DFT results

A Ga atom (bonded to 4 O at 1.84 to 1.90 Å) in amorphous Ga2O3 (defect-free, melt-quenched sample 5) was studied in HSE06 on r²SCAN geometries (remark: such values missed their lab check; a learned potential made the glass), where its quadrupole coupling C_Q of ⁷¹Ga equals -22.0 MHz.
Within DFT (r2SCAN), a Ga atom (bonded to 5 O; 3.05 Å from the defect) at an O vacancy holding one H (charge -1; as H on metal; the missing O was bonded to 3 Ga; nearest metals Ga at 1.6 Å, Ga at 1.8 Å, Ga at 2.5 Å, Ga at 3.4 Å and Ga at 3.6 Å) in amorphous In-Ga oxide (In:Ga = 1:5) (remark: such values missed their lab check; a learned potential made the glass; metals trap two of the electrons, and in HSE06 such forms are almost never as stable as charge +1; the sign means little, as η is near 1) is found to have a quadrupole coupling C_Q of ⁷¹Ga of 12.3 MHz and a field-gradient asymmetry η of 0.96.
A Ga atom (bonded to 5 O; 2.82 Å from the defect) at interstitial H (charge -1; as H on metal; nearest metals Ga at 1.5 Å, Ga at 2.5 Å, Ga at 2.8 Å, Ga at 2.9 Å and Ga at 2.9 Å) in amorphous Ga-Zn-O with Ga:Zn = 5:1 was studied in LAK on r²SCAN geometries (remark: such values missed their lab check; a learned potential made the glass; usually not the lowest form at this charge; includes a lasting rearrangement of the glass), where its quadrupole coupling C_Q of ⁷¹Ga equals 13.9 MHz.